Computed values

TiCoNi2 (space group Cmcm) by r²SCAN => volume per atom 11.4 A^3/atom
Ba6Al2O8(O2) (space group I4/m) by r²SCAN+rVV10 => ΔH_f -2.91 eV atom⁻¹